formula & theory & energy difference for the hop (final minus initial) [eV] & migration barrier [eV] \\
\hline
Si diffusion across the Si⁴⁺-O-Si⁴⁺ bridge in amorphous SiO2 (model G, site 21, Si-O-Si bond angle 130°) & PET-MAD (a learned potential) & -0.518 & 1.49 \\
phosphorus diffusing by the O-Si⁴⁺-O route where SiO2 meets the Si(111) substrate (interface model A, around site 38, Si-O-Si bridging angles 162° and 130°) & PET-MAD (a learned potential) & 0.395 & 1.36 \\
arsenic atom moving along the Si⁰–Si³⁺–O pathway in model A of the interface between (110) silicon and SiO2 (entry 41, with Si–Si distance 2.34 Å and Si–O–Si angle 145°) & PET-MAD (a learned potential) & -0.121 & 1.26 \\
C hopping along C(for Si³⁺)-C(for O)-C(for Si⁴⁺) at a Si(111)/SiO2 interface, model A (across 40: Si-O-Si 159°) at -2.0% strain & PET-MAD (a learned potential) & 1.06 & 2.18 \\
O migration via O-Si⁴⁺-O in amorphous SiO2 (model C, site 60, Si-O-Si bond angles 131° and 129°) & PET-MAD (a learned potential) & 0.177 & 2.26 \\
N diffusion hop along (CH2)_O–Si⁴⁺–(CH2)_O in Si(110)/SiO2 interface model A at a strain of -1.2% (around site 42, ∠Si–O–Si = 164° and 121°) & r²SCAN (VASP, on a learned potential's structure) & 1.61 & 3.88 \\
single Ge hop across site 29 of non-crystalline SiO2 model G (Si⁴⁺-O-Si⁴⁺ pathway, Si-O-Si = 133°) & PET-MAD (a learned potential) & 0.00806 & 0.922 \\
H migration in the +1 charge state along O-Si⁴⁺-O in a-SiO2 (model A, around site 12, Si-O-Si angles 123° and 154°) & HSE06 (CP2K, on relaxed structures) & -0.0989 & 1.53 \\
boron diffusing along Si(2+)-O-Si(4+) at a rough SiO2-on-Si(001) interface subjected to +0.4% strain (across 27, Si-O-Si angle 160 degrees) & PET-MAD (a learned potential) & 1.00 & 1.51 \\
C jump CH2 (O site) → Si⁴⁺ → O at SiO2/Si(110) (model D, around site 32, Si-O-Si = 158° and 128°) & PET-MAD (a learned potential) & 4.51 & 5.49 \\
gallium diffusing by the O-Si⁴⁺-O route where SiO2 meets the Si(001) substrate (interface model A, around site 6, Si-O-Si bridging angles 131° and 137°) & PET-MAD (a learned potential) & 1.45 & 2.04 \\
O hopping along Si⁰-Si³⁺-BH(for O) at a Si(111)/SiO2 interface, model E (entry 50: Si-Si 2.34 Å, Si-O-Si 136°) at -1.5% strain with charge +1 & HSE06 & -0.704 & 2.07 \\
Pd hopping along Si⁰-Ge(for Si³⁺)-CH2(for O) at a Si(111)/SiO2 interface, model A (entry 45: Si-Si 2.36 Å, Si-O-Si 141°) & PET-MAD (a learned potential) & 0.905 & 1.13 \\
nitrogen diffusing by the O-Si⁴⁺-O route where SiO2 meets the Si(111) substrate (interface model A, around site 1, Si-O-Si bridging angles 117° and 117°) & HSE06 (CP2K, on relaxed structures, arrangements: 3, mesh: 1) & -0.640 & 1.73 \\
O hopping along Ge(for Si⁰)-Si²⁺-CH2(for O) at a Si(111)/SiO2 interface, model C (entry 45: Si-Si 2.42 Å, Si-O-Si 139°) with charge +1 & r²SCAN (VASP, relaxed) & 1.35 & 3.74 \\
oxygen jump along the Si²⁺–O–Si⁴⁺ bridge (across 25, Si–O–Si angle of 159°) with the bridging oxygen replaced by CH2 at a thick SiO2/Si(001) interface (model F) & PET-MAD (a learned potential) & -0.0597 & 1.81 \\
O hopping along Sn(for Si⁰)-Si²⁺-CH2(for O) at a Si(001)/SiO2 interface, model A (entry 10: Si-Si 2.37 Å, Si-O-Si 138°) & HSE06 & 0.705 & 3.81 \\
sulfur migration along the Al-O-Si⁴⁺ bridge with aluminum in place of one Si⁴⁺ in model B of amorphous SiO2 (across 2: Si-O-Si angle of 117°) & PET-MAD (a learned potential) & 0.0853 & 0.428 \\
single Xe atom moving along the O–Si⁴⁺–O linkage around site 21 (θ(Si–O–Si) = 150°, 141°) at the model B Si(001)–SiO2 interface & PET-MAD (a learned potential, repeats: 2x2x1) & -0.729 & 5.21 \\
Pd diffusion step along O-Si⁴⁺-O in a-SiO2 (model A, site 79, θ(Si-O-Si) = 137°, 138°) & PET-MAD (a learned potential) & 0.159 & 0.166 \\
As hopping along Si²⁺-CH2(for O)-Si⁴⁺ at a Si(001)/SiO2 interface, model A (across 21: Si-O-Si 148°) & PET-MAD (a learned potential) & 0.196 & 1.51 \\
Ga hopping along O-Sc(for Si⁴⁺)-O at a thick Si(001)/SiO2 interface, model C (around 2: Si-O-Si 129° and 114°) & HSE06 & 0.229 & 0.469 \\
Se jump along Si(0)-Si(II)-O in model B of the Si(001)–SiO2 interface strained by -6.0% (entry no. 21, Si-Si distance 2.35 Å, Si-O-Si angle 142°) & PET-MAD (a learned potential) & 2.35 & 2.81 \\
selenium jump along the Si⁰-Si¹⁺-O linkage with its O replaced by PH in model E of the Si(111)-SiO2 interface (entry 21, Si-Si = 2.38 Å, Si-O-Si = 127°) & PET-MAD (a learned potential) & 0.465 & 1.73 \\